According to SevenNet-0 (machine-learned potential), Ag₄H₃F (I4/mmm) (remark: doubtful: it relaxed to a cell whose proportions differ from the given one's by over 8%; without LO-TO splitting) has a top zone-centre optical mode of 1763 1/cm.

At the LDA+U level, Ti₃TaO (Pm3̄m) (remark: without LO-TO splitting) shows a top zone-centre optical mode of 577 1/cm.

According to LDA, Hg₂SSe (I4̄2d) (remark: without LO-TO splitting) has a top zone-centre optical mode of 275 1/cm.

According to PBEsol, AuCu₂SiS₄ (I4̄2m) (remark: without LO-TO splitting) has a top zone-centre optical mode of 498 1/cm.